Calculated properties

Q: What does HISS give for a Si dangling bond (backed by two Si and one O) near the interface of SiO2 on Si(001) (1.2 Å into the Si from interface 1, total charge +1, reaction: Si-H + H on an anion → bare Si + H2) (remark: one path at one site in one model; the reactants have a lower arrangement; the same calculation in HSE06 missed its lab check)?
A: The initial-state energy relative to the isolated neutral dangling bond, gas-phase H2 and a hole at the Si valence-band maximum is -0.91 eV.